Simulation summary

Si₂H₆* dissociation to 2 SiH₃* on Mo(321) pre-covered with 10.8 F atoms/nm², lateral cell area: 1.11 nm² by harmonic transition-state theory on optB88-vdW//rev-vdW-DF2 (remark: the same calculation in rev-vdW-DF2 missed its lab check on clean surfaces' barriers; an adsorbate has partly split; an adsorbed state may be short-lived; it may split as it lands; the layer rearranges into a higher form than its reference, and a lower one may exist; the barrier may be too low, as DFT didn't follow the whole path) => base-10 logarithm of the forward reaction rate constant in s⁻¹ at 200 °C 5.6, base-10 logarithm of the forward reaction rate constant in s⁻¹ at 300 °C 6.9, base-10 logarithm of the forward reaction rate constant in s⁻¹ at 400 °C 7.8
the reactant complex of the gas-phase ligand exchange MoHCl3 + AlH3 → MoH2Cl2 + AlH2Cl, triplet by ωB97X-D3(BJ) => r_Al–Cl (bond formed during the reaction) 3.77 Å, bond order (Mayer) of the Al–Cl bond formed on going from reactants to products 0.00
regular Hf-O bond near the interface of crystalline monoclinic HfO₂(001) on amorphous SiO₂, 0.3 Å into the monoclinic HfO2 from interface 1, total charge 0, reaction: Hf-O + H2S → Hf-SH + H-O by DFT-HSE06 (remark: one path at one site in one model; not checked against measurements) => energy of the initial state with respect to the neutral site plus free H₂S 0.57 eV, transition-state energy, E_TS, with the bare neutral site and H₂S in the gas phase as the energy zero 1.29 eV, energy of the final state with respect to the neutral site plus free H₂S 0.74 eV
uncovered (111) face of copper, Cl atom (bonded to Si, and to Cu of the surface; one of 2 alike) of intact adsorbed SiCl3, coverage = 1.14/nm2 by PBEsol ΔSCF on r2SCAN+rVV10 geometries (remark: its lab check passed, but had no case like this) => Cl 2p3/2 BE (vs. E_F, one-point calibration to experiment) 198.96 eV
4H-SiC [P6₃mc, no. 186], Sc substitutional on Si next to a F substitutional on C, 4H polytype, charge +1, spin 1/2, on the hexagonal site of C and the quasi-cubic site of Si, about Cs symmetry, nucleus: Si with 4 C at 1.87 to 1.90 Å, 2.92 Å from the atom with the most spin, mean of 2 alike by DD-PBE0 on HSE06 geometries => ∫(ρ↑ − ρ↓) dV over the atom's Voronoi cell 0.019 electrons
amorphous In-Zn-O with In:Zn = 5:1, In atom (bonded to 6 O at 2.11 to 2.30 Å), defect-free, melt-quenched sample 4 by LAK on r2SCAN geometries (remark: such values missed their lab check, which had only other elements; a learned potential made the glass) => C_Q(¹¹⁵In) 203 MHz
clean Co(0001) single-crystal surface, ordered monolayer of the carboxylic acid C12H25NO2 (R-COOH → RCOO* + ½ H2, R = 11-aminoundecyl), 4.76 molecules/nm², 1 per cell by rev-vdW-DF2 (remark: this kind of calculation missed its lab check) => height of the monolayer's topmost atom above that of the uncoated surface, excluding hydrogen atoms 15.2 Å
process SiH(CH₃)₃ + H₂O₂ → Si(OH)(CH₃)₃ + H₂O in the aqueous phase, 1 molar in pure water, molecules treated as undissociated, explicit solvent omitted by ωB97M-V/C-PCM//B3LYP-D4 (remark: checked against only a few measurements) => free-energy change ΔG from reactants to products at 25 °C -432.6 kJ mol⁻¹
Ta_Al at the Σ3 (111)[11̄0] STGB in CsCl-type RuAl, 0.62 nm² per solute atom by DFT-r2SCAN (remark: not checked against measurements; the fracture surfaces are metastable) => solute-induced change in the work of separation per solute atom in the Rice-Wang model, lowest-energy site on either fracture surface (negative = embrittling) -0.54 eV, work of separation with solute minus that without, per area (solute at the most stable site of either fracture surface) -0.14 J m-2, fracture-surface segregation energy, lowest over the sites of both surfaces, relative to substitutional solute in bulk RuAl (negative = attractive) 0.09 eV
H₂O₂-mediated cleavage of the Si-N bond of the silicon nitride cluster model Si(OH)₃-N(SiH₃)₂ in water, the O-O bond of H₂O₂ staying intact, 3 additional explicit water molecules, 1 M etchant, associative mechanism by ωB97M-V/C-PCM//B3LYP-D4 (remark: this method missed its lab check; ωB97M-V's Si-N barriers are far below those from measured etch rates) => effective activation Gibbs energy at 25 °C (maximum rise above the lowest preceding minimum, reactants included) 106.3 kJ mol⁻¹, per-bond log10 TST rate (rate in s⁻¹) for 1 M etchant at T = 25 °C -5.8
one O2 molecule on free-standing monolayer 1H-MoS2 with one Mo vacancy by HSE06-D3(BJ) on r2SCAN+rVV10 geometries (remark: r2SCAN+rVV10 missed its lab check on the few such cases measured; one such state, which may not be the lowest) => energy relative to the free gas, dissociated and chemisorbed -1.34 eV
hydroxylated bixbyite In2O3(111), with 3.4 bridging OH per nm², reaction O-H* + InI3 → O-InI2* + HI (first ligand exchange), 1.78 nm² cell by rev-vdW-DF2//r2SCAN+rVV10 (remark: not checked against measurements) => adsorption energy before reaction (negative if bound) -2.08 eV, energy of the separated products relative to the separated reactants -0.09 eV, reaction energy at the most stable site found, from separated reactants to separated products -0.23 eV
hydroxylated monoclinic HfO2(-111), with 2.3 terminal OH, 2.3 bridging OH and 2.3 H2O per nm², N atom (bonded to 2 C and Hf, and to Hf of the surface) of intact adsorbed Hf(NEtMe)4, coverage 0.76 per nm² by HSE06 ΔSCF on r2SCAN+rVV10 geometries (remark: not checked against measurements; at best metastable, as a reacted form is lower; a bond of the surface opens) => ΔBE(N 1s) relative to N bonded to 2 C and 1 Hf in Hf(NEtMe)4(g) -0.01 eV
uncovered (110) face of tantalum, surface Ta atom (bonded to 10 Ta, and to Si of the adsorbate; level with the adsorbate-free surface's top heavy atom) beside reacted SiH3(NiPr2) (split into C6H14NSi (on Ta) and 3 × H (on Ta)), coverage = 0.81/nm2 by r2SCAN ΔSCF on r2SCAN+rVV10 geometries (remark: its lab check passed, but had no case like this; other products may be lower) => Ta 4f7/2 BE (vs. E_F, one-point calibration to experiment) 21.68 eV, Ta 4f7/2 chemical shift referenced to the substrate's own Ta 4f7/2 line 0.11 eV, ΔBE_initial(Ta 4f7/2) vs. substrate peak 0.14 eV, final-state relaxation term in BE(Ta 4f7/2) − BE(substrate Ta 4f7/2) -0.03 eV
amorphous-phase Hf₂Si₂O₅N₂, one H2 molecule, at one cell's bottleneck, in a ring of 3 Hf, 4 Si, 3 N and 4 O atoms, centred 1.86 Å from the nearest atom of the undisturbed glass, closest contact H to O 2.13 Å by rev-vdW-DF2 on r2SCAN+rVV10 geometries (remark: not checked against measurements; a learned potential made the glass) => percolation barrier for permeation through the glass, measured from the free gas 0.82 eV, migration barrier from the lowest-energy site to the highest saddle point on the most favorable path through the glass 0.86 eV
2H-MoTe₂, interstitial Ru by r2SCAN+rVV10 with HSE06 band edges (remark: a lower state may be missing) => most positive stable charge state 1 e
WO(C6H6) adsorbed on W(110) by rev-vdW-DF2 (remark: an adsorbate's ring lies on the surface, and has nearly left its metal) => nearest-neighbour distance from adsorbate W to surface W 2.54 Å, closest C(ads)–W(surf) contact 2.17 Å, closest O(ads)–W(surf) contact 1.98 Å, length of the W–C bond in the adsorbed state 2.49 Å, max. C-C bond length (adsorbate) 1.49 Å, length of the W–H bond in the adsorbed state 2.11 Å
OCH₃-terminated α-cristobalite SiO₂(101) at 4.9 OCH₃ nm⁻², etch step (*O)3Si(OCH3) + HF(g) + HF(g) → (*O)2SiF(OCH3) + *OH + HF(g) (HF breaking the Si-O back bond, with a second HF as the proton's relay), 1.63 nm² slab model by transition-state theory on HSE06-D3(BJ)//r2SCAN+rVV10 with a CCSD(T) cluster correction (remark: r2SCAN+rVV10 missed its lab check on barriers) => log base 10 of the per-second reaction rate constant of the adsorbed species at 25 °C -11.7, log base 10 of the per-second reaction rate constant of the adsorbed species at 250 °C -2.1, log base 10 of the per-second reaction rate constant of the adsorbed species at 600 °C 3.0
near-interface regular Ge-Ge bond in GeO₂ on Ge(001), 1.1 Å into the Ge from interface 1, total charge 0, reaction: Ge-Ge + HCl → Ge-Cl + H-Ge by HSE06 + transition-state theory with a kT/h prefactor (remark: one path at one site in one model; may include a change elsewhere in the stack; not checked against measurements) => log10(k_forward [s⁻¹]), ZPE included, at 125 °C -10.7, log10(k_forward [s⁻¹]), ZPE included, at 400 °C -0.8, log10(k_rev/s⁻¹) with zero-point energy correction at 125 °C 6.1, log10(k_rev/s⁻¹) with zero-point energy correction at 400 °C 9.1
bare TiN(100), surface Ti atom (bonded to 5 N, and to O of the adsorbate; 0.1 Å below the adsorbate-free surface's top heavy atom; one of 3 alike) beside intact adsorbed Si(nPr)(OMe)3, coverage 0.56 per nm² by RPBE ΔSCF on r2SCAN+rVV10 geometries (remark: its lab check passed, but had no case like this) => Ti 2p3/2 chemical shift referenced to the substrate's own Ti 2p3/2 line 0.13 eV
a-In–Ga–Zn–O with cation ratio In:Ga:Zn = 10:1:1, O atom (bonded to 3 In; 3.02 Å from the defect) at an O vacancy (charge +2; the missing O was bonded to 3 In; nearest metals In at 1.8 Å, In at 2.4 Å, In at 2.5 Å, In at 3.2 Å and In at 3.3 Å) by DFT-r2SCAN (remark: not checked against measurements; a learned potential made the glass; without the cell's charged background, about 0.2 eV higher per unit of positive charge; with the core hole its sign may differ) => initial-state O 1s core-level binding energy shift relative to the O average in the defect-free film 0.06 eV, O 1s BE shift (initial state only, same atom, defective minus pristine) 0.00 eV
the aqueous cleavage of the Si-C bond of SiF3-C≡CH (a cluster model of a low-k film, as made or after a plasma) by OH⁻, 3 further explicit waters, etchant at 1 mol/L, associative path by r2SCAN-D4/SMD//B3LYP-D4 (remark: this method missed its lab check; in ωB97M-V/SMD it lies below a neighboring minimum, so is no barrier from that side) => free energy of the third transition state (2 hydrogen transfers) relative to the isolated reactants at 25 °C -26.9 kJ mol⁻¹
AlN, Zn substitutional on Al next to a Hf substitutional on Al, charge +1, spin 1/2, about Cs symmetry, nucleus: N with 3 Al at 1.90 Å and 1 Zn at 2.19 Å, with the most spin by DD-PBE0 on HSE06 geometries => ¹⁴N isotropic hyperfine coupling constant 16.1 MHz, axial part b of the ¹⁴N hyperfine interaction (A∥ = a_iso + 2b) 29.1 MHz, ¹⁴N NQCC 5.42 MHz, ∫(ρ↑ − ρ↓) dV over the atom's Voronoi cell 0.606 electrons
bixbyite Y₂O₃, O self-interstitial next to a Ge substitutional on Y, charge state 0, total spin 1/2, Y site with CN = 6 (avg. Y–O 2.28 Å), point group ≈ C1 by DD-PBE0 on HSE06 geometries (remark: this charge is never the stable one) => net spin magnetization summed over all Ge sites 0.01 electrons, net spin magnetization summed over all O sites 1.02 electrons, net spin magnetization summed over all Y sites -0.03 electrons
gaseous YCl3(py), name: trichloro(pyridine)yttrium by G0W0@ωB97X-D3(BJ)//ωB97X-D3(BJ) (remark: not checked against measurements) => binding energy of occupied level 19, counted from the highest, with levels of like energy grouped 26.6 eV, binding energy of occupied level 20, counted from the highest, with levels of like energy grouped 30.6 eV, binding energy of occupied level 21, counted from the highest, with levels of like energy grouped 32.9 eV
Pca2_1 ZrO₂ (001) slab in vacuum (6 cation layers), c as the polar axis, 1×2 supercell of area 53 Å², positive and negative faces capped with 2 OH⁻ and 2 H⁺ respectively, 1 Zr replaced by Sn in the cation layer nearest the negative face by LDA on r2SCAN+rVV10 geometries (remark: not checked against measurements; sensitive to the arrangement of H) => change in vacuum-level offset upon doping (positive-polarization face minus negative-polarization face) -0.01 eV
one H sitting in an O vacancy of amorphous Sn-Zn oxide having Sn:Zn = 2:1, avg. over sites by HISS + transition-state theory with r2SCAN prefactors (remark: a learned potential made the glass; not checked against measurements) => log10 hopping rate [s⁻¹], easiest (lowest-E_a) H hop among metals, charge +1, 100 °C -14.8, log10 hopping rate [s⁻¹], easiest (lowest-E_a) H hop among metals, charge +1, 250 °C -6.9, log10 hopping rate [s⁻¹], easiest (lowest-E_a) H hop among metals, charge +1, 400 °C -2.6
a-In–Ga–Zn–O with cation ratio In:Ga:Zn = 2:1:2, Zn atom (neighbours O at 1.92, 1.95 and 2.08 Å; H at 1.62 Å; nearest metal In at 2.83 Å; 1.62 Å from the defect) at an O vacancy holding one H (charge -1; as H on metal; the missing O was bonded to 3 In and 1 Zn; nearest metals In at 1.8 Å, In at 2.2 Å, Zn at 2.2 Å, In at 2.3 Å and Zn at 3.7 Å) by HSE06 ΔSCF on r2SCAN geometries (remark: not checked against measurements; a learned potential made the glass; it may ionize in a larger cell; metals trap two of the electrons, and in HSE06 such forms are almost never as stable as charge +1; without the cell's charged background, about 0.2 eV higher per unit of positive charge) => Zn 2p core-level binding energy shift relative to the Zn average in the defect-free film 0.12 eV
the reaction Al(CH3CH(CH2)CH3)3I* → Al(CH3CH(CH2)CH3)2I* + CH3CH(CH2)CH3* on Al/Cu-terminated η2-CuAl(001) (axes b < c < a) by optB88-vdW//rev-vdW-DF2 (remark: the same calculation in rev-vdW-DF2 missed its lab check; no saddle was found on the path) => proposed-path barrier height above the adsorbed initial state 0.51 eV
Ni₂Al₃ [P3̄m1, no. 164], vacancy-assisted Pd migration, replacing nickel, with a nickel-site vacancy as its partner by optB86b-vdW on r2SCAN geometries (remark: the same calculation in r2SCAN missed its lab check; the whole cell distorts, so it may depend on the cell's size) => activation energy of diffusion at a fixed vacancy concentration 2.37 eV
the gas-phase protolysis SiF4 + (CH3)2NNH2 → SiF3NHN(CH3)2 + HF by transition-state theory with Eckart tunneling on CCSD(T)//ωB97X-D3(BJ) (remark: the same calculation in ωB97M-V missed its lab check on rates) => decadic logarithm of the reaction rate constant in cm³ per molecule per second at 100 °C in the high-pressure limit -30.8, decadic logarithm of the reaction rate constant in cm³ per molecule per second at 200 °C in the high-pressure limit -27.4, decadic logarithm of the reaction rate constant in cm³ per molecule per second at 300 °C in the high-pressure limit -25.1, decadic logarithm of the reaction rate constant in cm³ per molecule per second at 400 °C in the high-pressure limit -23.5
bare Al(111), O atom (in C5H7CuO2; bonded to C, and to Al of the surface) of the adsorbed product of the step Cu(acac)2 → Cu(acac)* + acac*, coverage 0.91 per nm² by r2SCAN on r2SCAN+rVV10 geometries (remark: the product may have lower forms) => ground-state QTAIM charge of O -1.39 e, O Bader charge (core-hole state, incl. hole charge) -0.85 e, Bader electron gain ΔN of the adsorbate in response to core ionization (overestimates the transferred charge) 0.74